Calculated properties

With PBEsol, we obtain for polar orthorhombic (Pca21) ZrO2 with Si on 3.12% of the cation sites and Ce on 3.12% of the cation sites (stress-free, one quasi-random Zr30SiCeO64 cell) an orientationally averaged static dielectric constant, clamped cell of 27.9, a low-frequency dielectric constant along [100], the long axis, at constant strain of 23.0, a clamped static relative permittivity along b of 30.3 and a static k value along the polar c axis at fixed strain of 30.5.

Calculations on tetragonal (P42/nmc) ZrO2 with N on 1.56% and Cl on 1.56% of the anion sites (supercell of Zr32O62NCl, σ_ij = 0 for all components) with HSE06 (remark: the same calculation in r2SCAN+rVV10 missed its lab check; the tetragonal cell is distorted, and is tetragonal only on average; functionals disagree widely) yield an orientationally averaged static dielectric constant, clamped cell of 31.9, a smallest principal static relative permittivity, strain-clamped of 21.7, a middle principal static relative permittivity at fixed strain of 34.0 and a largest eigenvalue of the static dielectric tensor at fixed strain of 39.9.

With LDA, we obtain for P21/c HfO2 co-doped with 3.12% Al on the cation sublattice and 1.56% H on the anion sublattice (cell and ions relaxed to zero stress, single Hf31AlO63H SQS cell) an orientationally averaged static dielectric constant, clamped cell of 17.2, a smallest principal static relative permittivity, strain-clamped of 14.1, a middle principal static relative permittivity at fixed strain of 17.9 and a largest eigenvalue of the static dielectric tensor at fixed strain of 19.5.

With PBEsol, we obtain for perovskite-type SrHfO3 co-doped on the Hf sublattice with 1 Zn and 2 Ta per 8 formula units (lowest-energy ordering found, stress-free, P-1 symmetry, pseudocubic a ≤ b ≤ c, single-domain clamped crystal at 0 K) (remark: the same calculation in r2SCAN+rVV10 missed its lab check) an average static dielectric constant of 35.4, a zero-frequency relative permittivity along a of 34.8, a b-axis static dielectric constant of 36.6 and a static dielectric constant along c of 34.6.

With r2SCAN+rVV10 with PBEsol's Born charges and ε∞, we obtain for perovskite SrZrO3 with 2 Bi substituting for Sr and 1 Sr vacancy per 8 formula units (most favorable arrangement found, cell and ions relaxed, space group Pm, pseudo-cubic axes with a ≤ b ≤ c, monodomain fixed-strain response at 0 K) (remark: this method missed its lab check; the cell is polar, so this may be a frozen ferroelectric's response) an average static dielectric constant of 38.4, a zero-frequency relative permittivity along a of 46.7, a b-axis static dielectric constant of 31.1 and a static dielectric constant along c of 37.5.

Calculations on MgO:Cd (rock salt, 4 Cd_Mg in 16 f.u.) (one special quasirandom structure, stress-free geometry, space group P1, pseudocubic a ≤ b ≤ c, mechanically clamped single domain at 0 K) with LDA (remark: the same calculation in r2SCAN+rVV10 missed its lab check; r2SCAN+rVV10 misses the rise in permittivity seen in real (Be,Mg)O films) yield an average static dielectric constant of 14.3, a zero-frequency relative permittivity along a of 13.9, a b-axis static dielectric constant of 14.5 and a static dielectric constant along c of 14.6.

Calculations on polar orthorhombic Hf0.5Zr0.5O2 whose cation sites are 12.5% Gd and 6.25% Si, with 3.12% of the O sites vacant to compensate (cell and ions relaxed to zero stress, single Hf13Zr13Gd4Si2O62 SQS cell) with PBEsol (remark: a more distorted form of the stress-free polar phase is lower) yield an orientationally averaged static dielectric constant, clamped cell of 26.4, a low-frequency dielectric constant along [100], the long axis, at constant strain of 21.9, a clamped static relative permittivity along b of 27.0 and a static k value along the polar c axis at fixed strain of 30.2.

With r2SCAN+rVV10, we obtain for tetragonal (P42/nmc) HfO2 with Ca on 3.12% of the cation sites, compensating vacancies on 1.56% of the O sites and uncompensated vacancies on 3.12% of the O sites (stress-free, one quasi-random Hf31CaO61 cell) (remark: this method missed its lab check; the tetragonal cell is distorted, and is tetragonal only on average) an orientationally averaged static dielectric constant, clamped cell of 36.2, a smallest principal static relative permittivity, strain-clamped of 19.7, a middle principal static relative permittivity at fixed strain of 36.3 and a largest eigenvalue of the static dielectric tensor at fixed strain of 52.7.